Calculated properties

PbHfO3 (R3m), -0.75% biaxial strain in the (0001) plane; PET-OMat-S+D3(BJ) (machine-learned potential); energy relative to the unstrained cell: 1.437 meV/atom; mean in-plane stress, positive in tension: -2.164 GPa
ZrTiCSe (R3m); GGA-PBEsol; elastic Debye temperature: 587.1 K
RaGaO6I (P312); r²SCAN; volume: 15 Å³ per atom
Ta2O5 (Cmmm), +4.5% shear strain between [001] and [100]; PBEsol+D3(BJ)-ATM (remark: without LO-TO splitting); highest zone-center phonon frequency: 861 cm⁻¹
ordered ZnS0.25Se0.75 (Pmmm); r²SCAN; volume: 18 Å³ per atom
intermetallic LiSrBi (P63/mmc); LDA; theoretical band gap: 0.4 eV
SrCa2Sb2 (strontium calcium antimonide) (P-3m1); EV93; theoretical smallest direct gap: 2.124 eV
intermetallic YHgGa2Al (F222); GGA-PBEsol; density of states within about 0.4 eV of the Fermi level: 0.361 states/eV per atom; highest zone-centre vibration of the computed cell: 291.6 cm⁻¹
NbO2F (Cc); HSE06+D3(BJ); volume: 14 Å³ per atom
CsLiZnF6 (cesium lithium zinc fluoride) (P312); HSE06; density of states within about 0.2 eV of the Fermi level: 0.883 states/eV per atom
ordered Cd0.25Zn0.75Te (P-4m2); r²SCAN; volume: 30 Å³ per atom
ordered KNa0.5Rb0.5AgBi (Pm); MN15-L; mean electron effective mass: 0.17 electron masses
RbBaSrO6Br (R3m); r²SCAN; density: 4.706 g/cm³; mean distance to the nearest neighbour: 2.059 Å; lattice constant a: 5.903 Å; lattice constant c: 17.06 Å
intermetallic Zr3Ga5 (Pmmm); GGA-PBEsol; elastic Debye temperature: 377.9 K
intermetallic TiNb2Co (Imm2), on the lattice of TiMo2Co; MACE-MPA-0 (machine-learned potential) (remark: without LO-TO splitting); highest zone-center phonon frequency: 281 cm⁻¹
In2Al3As3P2 (Imm2), at 4 GPa; GGA-PBEsol (remark: without LO-TO splitting); highest zone-center phonon frequency: 429 cm⁻¹
intermetallic W2RuPt (P4/mmm); LDA; bulk modulus: 352 GPa
CaNiAlSi2 (calcium nickel aluminum silicide) (I-4m2); HSE06; bulk modulus: 101 GPa
BeZn3S4 (beryllium zinc sulfide) (P-43m); HSE06 (remark: doubtful: it includes the strain energy of another functional's geometry); energy of mixing from ZnS and BeS in the F-43m structure: 23.76 meV/atom
intermetallic Sc2MnNi2Sn (P-3m1), on the lattice of Sc2MnRu2Sn; AM05; density of states within about 0.2 eV of the Fermi level: 0.957 states/eV per atom; spin polarisation near the Fermi level: -35.28 %; largest spin moment on one atom: 3.486 μB
ordered AgInSe1.5S0.5 (Pm); LDA (remark: doubtful: it includes the strain energy of another functional's geometry); formation energy: -0.3 eV per atom
Y2Pt2In (Immm); LDA; formation energy: -1.1 eV per atom
Ba2Sb (barium antimonide) (I4/mmm), -1.5% uniaxial strain along [110]; optB88-vdW; theoretical band gap: 0.0 eV
Al2B3N5 (Imm2), -1% biaxial strain in the (001) plane; r²SCAN; lattice constant a: 2.732 Å; lattice constant b: 13.59 Å; lattice constant c: 4.027 Å; density: 3.476 g/cm³; mean distance to the nearest neighbour: 1.631 Å; shortest distance from Al to its first shell of neighbours: 1.820 Å